Calculated properties

chlorinated monoclinic HfO2(-111), with 2.3 terminal Cl and 6.9 bridging Cl per nm², reaction Cl* + Hf(NEtMe)4 → NEtMe* + HfCl(NEtMe)3 (Hf(NEtMe)4 = tetrakis(ethylmethylamido)hafnium), 1.31 nm² cell by r2SCAN+rVV10 (remark: includes the strain of a crowded layer) → length of the new N-Hf bond in the product 2.08 Å